First-principles data

O-vacancy defect near the interface of an amorphous Hf0.5Zr0.5O2 film on amorphous SiO2, at a depth of 5.6 Å in amorphous Hf0.5Zr0.5O2 from interface 1, 3-fold coordinated by Zr by HSE06 (remark: one site in one model; not converged with the cell's size; a lower structure may be missing; this method missed its lab check) => effective correlation energy U (charge +1) 0.24 eV
oxygen interstitial defect in a-In-Zn-O, In/Zn = 1/3, at a site where it rests at charge 0 as a peroxide ion, with O bonded to Zn at 1.94 Å, Zn at 2.08 Å, Zn at 2.15 Å, and O bonded to Zn at 1.99 Å, Zn at 2.14 Å, Zn at 2.29 Å by r2SCAN (remark: a learned potential made the glass; not checked against measurements, and a related check on crystals missed; a single hole may be bound too weakly; one site in one model; includes a lasting rearrangement of the glass; a lower form of another sort isn't counted) => effective correlation energy U -0.62 eV
O interstitial defect in amorphous InGaZnO4, cooling rate = 270 K/ps, at a site where it rests at charge 0 as a peroxide ion, with O bonded to In at 2.16 Å, In at 2.19 Å, Zn at 2.37 Å, and O bonded to Zn at 1.96 Å, Zn at 2.06 Å by HSE06 (relaxed in HSE06) (remark: a learned potential made the glass; not checked against measurements, and a related check on crystals missed; one site in one model; a lower form of another sort isn't counted) => effective correlation energy U -0.93 eV
an interstitial O2 molecule in amorphous In-Ga-Zn oxide (In:Ga:Zn = 1:2:1), at a site beside a void where it rests at charge 0 as a triplet O2 molecule, with O bonded to Zn at 2.37 Å, and O bonded to no metal by HSE06 (relaxed in HSE06) (remark: a learned potential made the glass; not checked against measurements, and a related check on crystals missed; one site in one model; includes a lasting rearrangement of the glass) => effective correlation energy U 0.14 eV
O-vacancy defect near the interface of an amorphous Al2O3 film on amorphous InGa3Zn2O8, 0.3 Å deep in the a-InGa3Zn2O8 layer measured from interface 1, bonded to 1 Al, 1 Ga and 1 Zn by HSE06 (remark: one site in one model; includes a wider rearrangement of the stack; not converged with the cell's size; a lower structure may be missing; this method missed its lab check) => effective correlation energy U (charge +1) -1.56 eV
a Ga vacancy near the interface of Al2O3 on GaN(0001), 6.1 Å into the GaN from interface 1, the Ga face, (0001), of GaN against Al2O3, at a site bonded to 4 N by HSE06 (remark: one site in one model; the defect moves or rebonds away from this site; not converged with the cell's size; this method missed its lab check) => effective correlation energy U (charge +3) 0.73 eV
peroxide-type STH defect (q = +2) in a-InGaZnO (In/Ga/Zn = 2/1/1), within a few Å of an O atom contributing to the VBM, initially fourfold coordinated by Zn (1.92, 1.98, 2.09 Å) and In (2.13 Å) by DD-PBE0 (remark: a learned potential made the glass; not checked against measurements, and a related check on crystals missed; a single hole may be bound too weakly; one site in one model) => effective correlation energy U -0.67 eV
O-site N dopant in amorphous InGaZnO (In/Ga/Zn = 1/3/2), oxygen site, original nearest neighbors: Ga 1.85 Å, In 2.09 Å, In 2.09 Å by r2SCAN (remark: a learned potential made the glass; not checked against measurements, and a related check on crystals missed; a single hole may be bound too weakly; one site in one model) => effective correlation energy U 0.06 eV
an O vacancy near the interface of Al2O3 on 4H-SiC(0001), 0.5 Å into the amorphous Al2O3 from interface 2, the C face, (000-1), of 4H-SiC against Al2O3, at a site bonded to 1 Al + 1 C by HSE06 (remark: one site in one model; includes a wider rearrangement of the stack; the carrier is trapped on other atoms nearby; not converged with the cell's size; this method missed its lab check) => effective correlation energy U (charge 0) 1.91 eV, effective correlation energy U (charge -1) -0.77 eV
interstitial O2 in amorphous Ga-Zn-O (Ga:Zn = 1:5), void-adjacent site where it sits as triplet O2 in charge state 0, one O not bonded to any metal, the other bonded to Zn at 2.38 Å by HSE06 (remark: a learned potential made the glass; not checked against measurements, and a related check on crystals missed; one site in one model; includes a lasting rearrangement of the glass) => effective correlation energy U 0.55 eV
interstitial O2 in an amorphous In–Ga–Zn oxide with atomic ratio In:Ga:Zn = 5:1:3, at a site beside a void where it rests at charge 0 as a triplet O2 molecule, with O bonded to Zn at 2.40 Å, In at 2.62 Å, and O bonded to no metal by HSE06 (relaxed in HSE06) (remark: a learned potential made the glass; not checked against measurements, and a related check on crystals missed; one site in one model) => effective correlation energy U 0.11 eV
interstitial O2 in amorphous In-Ga-O (In:Ga = 2:1), average over sites adjacent to voids by HISS (remark: a learned potential made the glass; not checked against measurements, and a related check on crystals missed) => effective correlation energy U 0.58 eV
interstitial O2 in an amorphous In–Ga–Zn oxide with atomic ratio In:Ga:Zn = 3:2:1, void-adjacent site where it sits as triplet O2 in charge state 0, one O not bonded to any metal, the other bonded to In at 2.39 Å by DD-PBE0 (remark: a learned potential made the glass; not checked against measurements, and a related check on crystals missed; one site in one model) => effective correlation energy U 0.28 eV
O vacancy near the interface between monoclinic HfO2(001) and amorphous SiO2, HfO2 on top, 0.8 Å into the monoclinic HfO2 layer from interface 2, 2-fold coordinated by Hf by HSE06 (remark: one site in one model; this method missed its lab check) => effective correlation energy U (charge +1) 0.55 eV, effective correlation energy U (charge 0) 1.22 eV
peroxy linkage formed by self-trapped holes (charge state +2) in an amorphous oxide of Ga and Zn in the atomic ratio 5:1, on atoms within a few Å of an O site at the top of the valence band, originally bonded to Zn at 1.89 Å, Ga at 1.90 Å, Zn at 1.95 Å by HSE06 (relaxed in HSE06) (remark: a learned potential made the glass; not checked against measurements, and a related check on crystals missed; one site in one model) => effective correlation energy U -0.61 eV
O-site N dopant in amorphous InGaZnO (In/Ga/Zn = 2/1/2), oxygen site, original nearest neighbors: Zn 1.97 Å, In 2.04 Å, In 2.09 Å by HSE06 (remark: a learned potential made the glass; not checked against measurements, and a related check on crystals missed; a single hole may be bound too weakly; one site in one model) => effective correlation energy U 0.74 eV
Si dangling bond with one back bond each to Ge, O and Si near the SiO2/Si0.5Ge0.5(001) interface (Si0.5Ge0.5 strained to Si), z = 0.7 Å into Si0.5Ge0.5, with z = 0 at interface 2 by HSE06 (remark: one site in one model; this method failed its lab check on Si and SiC) => effective correlation energy U (charge 0) 0.75 eV
an interstitial O2 molecule in amorphous In-Zn oxide (In:Zn = 1:5), at a site beside a void where it rests at charge 0 as a triplet O2 molecule, with O bonded to Zn at 2.35 Å, Zn at 2.46 Å, and O bonded to Zn at 2.43 Å by HSE06 (relaxed in HSE06) (remark: a learned potential made the glass; not checked against measurements, and a related check on crystals missed; one site in one model) => effective correlation energy U 0.17 eV
interstitial O2 in an amorphous In–Ga–Zn oxide with atomic ratio In:Ga:Zn = 3:1:1, site by a void, relaxed structure for q = 0: triplet O2, zero metal coordination on each O by HSE06 (relaxed in HSE06) (remark: a learned potential made the glass; not checked against measurements, and a related check on crystals missed; one site in one model; includes a lasting rearrangement of the glass) => effective correlation energy U -0.07 eV
interstitial O2 in amorphous In-Ga-O (In:Ga = 1:5), site by a void, relaxed structure for q = 0: triplet O2, zero metal coordination on each O by HSE06 (relaxed in HSE06) (remark: a learned potential made the glass; not checked against measurements, and a related check on crystals missed; one site in one model) => effective correlation energy U 0.28 eV
N on O's site in amorphous In-Zn oxide (In:Zn = 5:1), at an O site originally bonded to Zn at 1.97 Å, Zn at 2.01 Å, In at 2.16 Å, In at 2.18 Å by HISS (remark: a learned potential made the glass; not checked against measurements, and a related check on crystals missed; a single hole may be bound too weakly; one site in one model) => effective correlation energy U -0.63 eV
interstitial O in amorphous In2O3, at a site where it rests at charge 0 as a peroxide ion, with O bonded to In at 2.13 Å, In at 2.21 Å, and O bonded to In at 2.18 Å, In at 2.28 Å by HSE06 (remark: a learned potential made the glass; not checked against measurements, and a related check on crystals missed; a single hole may be bound too weakly; one site in one model) => effective correlation energy U -0.96 eV
O vacancy near the Si(001)/SiO2 boundary (model no. 3), at a depth of 5.6 Å in amorphous SiO2 from interface 1, 2-fold coordinated by Si by TASK (remark: one site in one model; not converged with the cell's size; the same calculation in HSE06 missed its lab check) => effective correlation energy U (charge +1) -2.22 eV
Ge vacancy near the SiO2/Si0.75Ge0.25(001) interface (Si0.75Ge0.25 strained to Si), depth in Si0.75Ge0.25 = 6.3 Å relative to interface 1, first-shell neighbours 1×Ge, 3×Si by HISS (remark: one site in one model; a nearby site is lower; a lower state of another sort isn't counted; the same calculation in HSE06 missed its lab check) => effective correlation energy U (charge 0) 0.30 eV